Co$_3$Fe$_2$Mn (010) (Cmmm), 12.0 Å film | DFT (r2SCAN) | average nearest-neighbor distance 2.429 Å | slab thickness between the outermost nuclei 11.30 Å | shortest interatomic contact 2.366 Å